DFT results

## Sn3HfS8 (P2)
WC results
remark: doubtful: it includes the strain energy of another functional's geometry
energy of mixing from SnS2 and HfS2 in the Pbcn structure: 3.899 meV/atom

## HfTi2S6 (P-31m)
r2SCAN+D3(BJ) results
calculated smallest direct gap: 0.984 eV